compound  space group  case  method  elastic constant C33 [GPa]  elastic constant C44 [GPa]  Poisson's ratio (Hill average)  longitudinal speed of sound in a polycrystal [km/s]  transverse speed of sound in a polycrystal [km/s]  elastic Debye temperature [K]
tetragonal TaCo4Al5  P4/mmm  -  DFT (r2SCAN)  292.3  155.0  0.229  6.923  4.107  586.8
trigonal Cs2PtC6N6  P-31m  -  DFT (PBEsol)  13.22  6.88  0.369  2.612  1.189  135.2
tetragonal LiCd2GaS4  I-4  keeping the LiCd2GaSe4 lattice  DFT (PBEsol)  44.28  24.77  0.203  3.900  2.381  266.3
Cd2GeO4  I-42d  -  DFT (r2SCAN)  109.2  35.09  0.406  4.237  1.689  233.7